Computed values

amorphous InGaZnO4, In atom (bonded to 6 O; 2.59 Å from the defect) at interstitial H (charge +1; as a hydroxyl; nearest metals Zn at 2.2 Å, In at 2.5 Å, In at 2.6 Å, Ga at 2.6 Å and In at 2.7 Å)
functional: LAK on r²SCAN geometries
remark: such values missed their lab check, which had only other elements; a learned potential made the glass
¹¹⁵In C_Q: -148 MHz

bare C54-TiSi2(001), MoCl5 adsorbed on a full inhibitor layer of butanethiol (bound by BuSH → C4H9S* + H*; 5.1 per nm²), less one molecule per cell,, 1.57 nm² cell
functional: transition-state theory on optB88-vdW//r²SCAN+rVV10
remark: not checked against measurements; the slab has a lower form; with estimated vibrations
E_a(molecular desorption, 400 °C) in the Arrhenius rate law: 1.76 eV
log10 k_des (k_des in s⁻¹) for desorption of the intact molecule at 250 °C: 0.4
log10 k_des (k_des in s⁻¹) for desorption of the intact molecule at 400 °C: 4.3
log10 k_des (k_des in s⁻¹) for desorption of the intact molecule at 550 °C: 6.6

diamond cubic Si in No. 227, Sc_Si, net spin 1 μB at charge 0 and 0 μB at charge -1
functional: DFT-r2SCAN
remark: the carrier changes its orbital on the way; from an extrapolated curve; such barriers missed their lab check, and real ones can be far lower
hole capture barrier E_b (classical, CCD, initial charge state q = -1): 0.00 eV
Marcus barrier for valence-band hole capture by the -1 charge state: 0.00 eV

NiRhAs in No. 129, r2SCAN structure
functional: r²SCAN + SOC + Boltzmann transport with a constant mean free path
remark: the same calculation in r2SCAN missed its lab check
apparent carrier concentration from the magnitude of the mean Hall coefficient at 295 K: 2.41 ×10²² cm⁻³
Hall mobility per nm of mean free path at 295 K: 0.878 cm² V⁻¹ s⁻¹

gaseous PbF3, name: lead trifluoride
functional: ωB97M-V//ωB97X-D3(BJ)
cation relaxation energy (E_relaxed − E_neutral geometry): -0.97 eV
E(anion, optimized) − E(anion, neutral geometry): -0.53 eV

Ge dangling bond (backed by two Ge and one O) with P in place of the Ge near the interface of Al2O3 on Ge(001), 0.8 Å into the Ge from interface 1, the upper (001) face of Ge against Al2O3
functional: DFT-r2SCAN
remark: one site in one model; one charge is only metastable; the same calculation in HSE06 missed its lab check
thermodynamic charge-state transition energy (0/-1) from the top of the germanium valence band: 0.73 eV
thermodynamic charge-state transition energy (0/-2) from the top of the germanium valence band: 0.45 eV

the gas-phase dissociative electron attachment e⁻ + SiHFI → SiHF⁻ + I
functional: ωB97M-V//ωB97X-D3(BJ)
remark: not checked against measurements
thermochemical reaction threshold ΔE(0 K): 1.07 eV

clean ruthenium (0001) surface, reaction EtOH → C2H5O* + H* (by C-H scission; EtOH = ethanol), 1.01 nm² cell
functional: RPBE//r²SCAN+rVV10
remark: not checked against measurements
reaction energy from the separated reactants to the adsorbed products: 0.21 eV

gas-phase reaction TeMe(iPr) → TeMe + iPr
functional: a collision-limit estimate on CCSD(T)//PBE0-D3(BJ)
remark: not checked against measurements; spin-orbit coupling is treated only roughly
upper bound on log10(k∞/s⁻¹) at 200 °C: -4.3
upper bound on log10(k∞/s⁻¹) at 300 °C: -0.3
upper bound on log10(k∞/s⁻¹) at 400 °C: 2.5

atomic F on the stepped Mo(321) surface, 1.8 F atoms/nm², most stable site
functional: rev-vdW-DF2
frozen-host frequency of the lowest-lying of the three vibrational modes of the fluorine atom: 121 cm⁻¹
middle of the three vibrational frequencies of F (host atoms fixed): 236 cm⁻¹
vibrational wavenumber of F in the frozen host (highest of its three modes): 416 cm⁻¹

bulk La2O3 in P-3m1, etch reaction 1/2 La2O3(s) + 3 Hhfac(g) → La(hfac)3(g) + 1.5 H2O(g)
functional: rev-vdW-DF2//r²SCAN+rVV10
remark: only r2SCAN+rVV10 has a lab check's verdict
energy change of the overall reaction per etched atom: -0.78 eV

amorphous In-Zn oxide (In:Zn = 1:2), In atom (neighbours O at 2.04, 2.05, 2.08 and 2.10 Å; nearest metal Zn at 3.05 Å; 2.53 Å from the defect) at an O vacancy (charge +1; the missing O was bonded to 4 In; nearest metals In at 1.9 Å, In at 2.1 Å, In at 2.5 Å, Zn at 2.9 Å and In at 2.9 Å)
functional: DFT-r2SCAN
remark: a learned potential made the glass; it may ionize in a larger cell; this form is never the stable one in HSE06
s contribution to the local spin moment in the PAW sphere: 0.002 electrons
α minus β p-electron population in the atom's PAW sphere: -0.001 electrons
d-projected spin population within the atomic PAW sphere: 0.001 electrons

wurtzite ZnO, Ni_Zn, charge +1, spin 3/2, about C3v symmetry, nucleus: Ni with 4 O at 1.86 to 1.87 Å, part of the defect and with the most spin
functional: DFT-HSE06
remark: transition-metal guests' couplings missed their lab check; much of the isotropic part may be the PAW potential's error; the orbital term is left out, and may be large
smallest-magnitude principal value of the ⁶¹Ni hyperfine tensor: 72.9 MHz
nickel-61 hyperfine interaction tensor eigenvalue of second-largest magnitude: 72.9 MHz
principal component of A(⁶¹Ni) with the largest absolute value: 77.7 MHz
⁶¹Ni core-polarisation contact hyperfine term: 67.0 MHz

single cobalt adatom on Ta(110) whose surface layer is a quarter Sn
functional: r²SCAN+rVV10
remark: functionals disagree on its spin; the added element's arrangement is assumed
distance to the closest Ta atom at the transition state for the easiest surface hop: 2.38 angstrom
vertical distance above the clean surface's outermost atom at the saddle of the minimum-barrier hop: 1.59 angstrom
Bader charge at the saddle point of the lowest-barrier hop: -0.20 e
adatom spin moment magnitude (Hirshfeld) at the lowest-barrier hopping saddle point: 2.04 Bohr magnetons

gaseous ZrF4(PMe3), name: tetrafluoro(trimethylphosphine)zirconium
functional: ωB97X-D3(BJ)
zirconium–fluorine distance (centre to ligand): 1.926 angstrom
distance between Zr and P: 2.799 angstrom
narrowest F–Zr–F angle: 100 deg
maximum F-Zr-F angle: 117 deg
min ∠F-Zr-P: 79 deg
largest F–Zr–P bond angle: 179 deg

elementary step Ti(C₂H₅)Cl₃* → TiCl₃* + C₂H₅* on Al-terminated γ-phase TiAl(110)
functional: optB88-vdW//rev-vdW-DF2
remark: the same calculation in rev-vdW-DF2 missed its lab check
E_TS − E_IS, with the adsorbed reactant as initial state: 0.69 eV

CsCl-type NiAl, Pt_Al
functional: DFT-PBEsol
remark: not checked against measurements
defect relaxation volume: 2.5 Å3
strain derivative of the formation energy under tensile biaxial strain in the (001) plane: -19 meV/%
∂E_form/∂ε for [100] uniaxial loading with free lateral relaxation, tensile strain positive: -6 meV/%

GaMe3 adsorbed on TiN(111), with a full layer of NH in the places of the next N, coverage 1.08 per nm², intact
functional: r²SCAN+rVV10
remark: not checked against measurements; an idealized termination
binding energy to the surface (negative if bound): -0.61 eV

Sm-doped monoclinic HfO₂ (P21/c) with Sm on 6.25% of cation sites and charge-compensating vacancies on 1.56% of O sites, stress-free, one quasi-random Hf30Sm2O63 cell
functional: DFT (LDA)
remark: not checked against measurements
average high-frequency dielectric constant ε_∞: 4.91

Co(acac)2 adsorbed on Co/Si-terminated CoSi2(110), acac: acetylacetonate
functional: RPBE//rev-vdW-DF2
remark: the same calculation in rev-vdW-DF2 missed its lab check
ΔE_ads (negative for stable adsorption): -0.18 eV
formation energy w.r.t. Co(s) + CH₄(g) + H₂O(g) + H₂(g): 12.87 eV

O vacancy with 2 La in place of Hf and Zr beside it near the interface of orthorhombic Hf0.5Zr0.5O2(100) on amorphous SiO2, 0.3 Å into the orthorhombic Hf0.5Zr0.5O2 from interface 1
functional: DFT-r2SCAN
remark: one site in one model; shallow levels aren't counted
favoured charge state with the Fermi level at the valence band edge of orthorhombic Hf₀.₅Zr₀.₅O₂: 0.00 e
stable charge state with the Fermi level at the CBM of orthorhombic Hf₀.₅Zr₀.₅O₂: -2 e

gaseous AlH2(NHMe), name: dihydrido(methylamido)aluminium
functional: binary-encounter-Bethe (BEB) theory on Hartree-Fock orbitals with an ωB97M-V threshold
remark: not checked against measurements
10 eV total electron ionisation (EI) cross-section: 0.123 Å²
12 eV total electron ionisation (EI) cross-section: 0.491 Å²
15 eV total electron ionisation (EI) cross-section: 1.54 Å²
20 eV total electron ionisation (EI) cross-section: 3.68 Å²
30 eV total electron ionisation (EI) cross-section: 6.59 Å²
50 eV total electron ionisation (EI) cross-section: 8.74 Å²

hydroxylated m-ZrO₂(-111) at a bridging OH coverage of 4.5 nm⁻², surface O atom (bonded to H and 3 Zr; 1.0 Å below the adsorbate-free surface's top heavy atom) beside reacted NF3 (split into NO (with O from the slab, with no bond to the surface) and 3 × F (on Zr)), coverage 0.75 per nm²
functional: r²SCAN+rVV10
remark: other products may be lower
bonded O–H distance: 0.97 angstrom
shortest O–Zr bond length: 2.25 angstrom
maximum bond distance r_max(O–Zr): 2.33 angstrom

fcc Rh(111) with one adsorbed Rh atom per cell, 100 Å² surface cell
functional: PBEsol + Boltzmann transport
remark: the same calculation in r2SCAN missed its lab check
complement of the specularity parameter, 1 - p (0 for specular scattering): 0.804
excess resistivity × film thickness per surface, thick-film limit: 4.20 μΩ cm nm
diffuse-scattering cross-section of a single defect: 18.2 Å²
rise in ρd above the clean-surface value, normalised to one defect per nm²: 0.95 μΩ cm nm